{"compound": "wurtzite GaN", "space_group": "P6₃mc, #186", "system": "manganese-vacancy pair (Mn(Ga)–V(N)), charge -1, spin 2, about C1 symmetry, nucleus: Ga with 3 N at 1.96 to 2.00 Å, 2.82 Å from the atom with the most spin", "method": "HSE", "remark": "may be spin-contaminated; the sign means little, as η is near 1", "⁶⁹Ga quadrupole coupling constant [MHz]": -13.4, "quadrupole asymmetry parameter": 0.97}